{"compound": "a-InGaZnO4 obtained at a quenching rate of 270 K ps⁻¹", "system": "Ga atom (bonded to 4 O at 1.83 to 1.89 Å) (the lower in coupling of 2 such), quenched structure 4, no defects", "method": "r²SCAN with semicore states", "remark": "such values missed their lab check; a learned potential made the glass", "NQCC C_Q for Ga-71 [MHz]": 12.0}
{"compound": "a-In–Ga–Zn–O with cation ratio In:Ga:Zn = 2:2:1", "system": "Ga atom (bonded to 5 O at 1.89 to 2.00 Å), quenched structure 2, no defects", "method": "HSE06 on r²SCAN geometries", "remark": "such values missed their lab check; a learned potential made the glass", "NQCC C_Q for Ga-71 [MHz]": 8.4}
{"compound": "a-In–Ga–Zn–O with cation ratio In:Ga:Zn = 3:1:2", "system": "Ga atom (bonded to 4 O; 3.41 Å from the defect) at an O vacancy holding one H (charge +1; as H on metal; the missing O was bonded to 2 In and 1 Ga; nearest metals Ga at 1.8 Å, In at 2.2 Å, In at 2.4 Å, Ga at 3.4 Å and Zn at 3.5 Å)", "method": "r2SCAN", "remark": "such values missed their lab check; a learned potential made the glass", "NQCC C_Q for Ga-71 [MHz]": -18.1, "asymmetry parameter of the nuclear quadrupole interaction": 0.40}
{"compound": "a-In–Ga–Zn–O with cation ratio In:Ga:Zn = 1:2:1", "system": "Ga atom (bonded to 4 O at 1.79 to 1.94 Å), quenched structure 4, no defects", "method": "LAK on r²SCAN geometries", "remark": "such values missed their lab check; a learned potential made the glass; the sign means little, as η is near 1", "NQCC C_Q for Ga-71 [MHz]": -19.8}
{"compound": "amorphous Ga2O3", "system": "Ga atom (bonded to 5 O at 1.85 to 2.02 Å) (the highest in coupling of 3 such), defect-free, quenched sample 2", "method": "LAK on r²SCAN geometries", "remark": "such values missed their lab check; a learned potential made the glass", "NQCC C_Q for Ga-71 [MHz]": -10.0}
{"compound": "a-In–Ga–Zn–O with cation ratio In:Ga:Zn = 1:1:2", "system": "Ga atom (bonded to 4 O; 2.91 Å from the defect) at an O vacancy holding two H (charge 0; as two H on metals; the missing O was bonded to 3 In and 1 Zn; nearest metals In at 2.1 Å, Zn at 2.3 Å, In at 2.5 Å, In at 2.6 Å and Zn at 3.4 Å)", "method": "r2SCAN", "remark": "such values missed their lab check; a learned potential made the glass; includes a lasting rearrangement of the glass", "NQCC C_Q for Ga-71 [MHz]": 15.0, "asymmetry parameter of the nuclear quadrupole interaction": 0.20}
{"compound": "a-In–Ga–Zn–O with cation ratio In:Ga:Zn = 3:1:1", "system": "Ga atom (bonded to 4 O; 2.89 Å from the defect) at interstitial H (charge -1; as a hydroxyl; nearest metals Zn at 2.3 Å, Zn at 2.4 Å, Ga at 2.5 Å, Ga at 2.6 Å and In at 2.6 Å)", "method": "LAK on r²SCAN geometries", "remark": "such values missed their lab check; a learned potential made the glass; it may ionize in a larger cell; metals trap two of the electrons, and in HSE06 such forms are almost never as stable as charge +1", "NQCC C_Q for Ga-71 [MHz]": 20.1}
{"compound": "a-In–Ga–Zn–O with cation ratio In:Ga:Zn = 1:3:2", "system": "Ga atom (bonded to 4 O at 1.79 to 1.86 Å) (the lower in coupling of 2 such), quenched structure 1, no defects", "method": "r²SCAN with semicore states", "remark": "such values missed their lab check; a learned potential made the glass", "NQCC C_Q for Ga-71 [MHz]": -19.7}
{"compound": "amorphous In-Ga oxide (In:Ga = 1:1)", "system": "Ga atom (bonded to 4 O; to 5 O without the defect; 2.57 Å from the defect) at an O vacancy holding two H (charge +2; as one H on metal and a hydroxyl; the missing O was bonded to 1 In and 2 Ga; nearest metals In at 2.0 Å, Ga at 2.2 Å, Ga at 2.2 Å, Ga at 3.2 Å and In at 3.3 Å)", "method": "LAK on r²SCAN geometries", "remark": "such values missed their lab check; a learned potential made the glass; the structure isn't a minimum in HSE06", "NQCC C_Q for Ga-71 [MHz]": 27.7}
{"compound": "amorphous In-Ga oxide (In:Ga = 1:5)", "system": "Ga atom (bonded to 5 O; 3.82 Å from the defect) at an O vacancy holding one H (charge -1; as H on metal; the missing O was bonded to 3 Ga; nearest metals Ga at 1.8 Å, Ga at 1.9 Å, Ga at 2.2 Å, Ga at 3.3 Å and Ga at 3.9 Å)", "method": "HSE06 on r²SCAN geometries", "remark": "such values missed their lab check; a learned potential made the glass; metals trap two of the electrons, and in HSE06 such forms are almost never as stable as charge +1", "NQCC C_Q for Ga-71 [MHz]": -10.2}
{"compound": "indium gallium oxide (amorphous, 3 In per 1 Ga)", "system": "Ga atom (with a share of the trapped electrons; neighbours O at 1.85, 1.93 and 1.94 Å; nearest metal In at 2.71 Å; 1.51 Å from the defect) at an O vacancy (charge 0; the missing O was bonded to 1 In and 2 Ga; nearest metals Ga at 1.5 Å, In at 1.9 Å, Ga at 2.4 Å, Ga at 2.7 Å and Ga at 3.5 Å)", "method": "LAK on r²SCAN geometries", "remark": "such values missed their lab check; a learned potential made the glass", "NQCC C_Q for Ga-71 [MHz]": 19.6, "asymmetry parameter of the nuclear quadrupole interaction": 0.49}
{"compound": "a-In–Ga–Zn–O with cation ratio In:Ga:Zn = 5:1:6", "system": "Ga atom (bonded to 4 O at 1.85 to 1.89 Å), quenched structure 3, no defects", "method": "HSE06 on r²SCAN geometries", "remark": "such values missed their lab check; a learned potential made the glass", "NQCC C_Q for Ga-71 [MHz]": 23.2}
{"compound": "gallium zinc oxide (amorphous, 5 Ga per 1 Zn)", "system": "Ga atom (bonded to 4 O; to 5 O without the defect; 2.20 Å from the defect) at an O vacancy (charge +2; the missing O was bonded to 4 Ga; nearest metals Ga at 1.9 Å, Ga at 2.1 Å, Ga at 2.2 Å, Ga at 2.4 Å and Ga at 3.6 Å)", "method": "LAK on r²SCAN geometries", "remark": "such values missed their lab check; a learned potential made the glass", "NQCC C_Q for Ga-71 [MHz]": 23.3}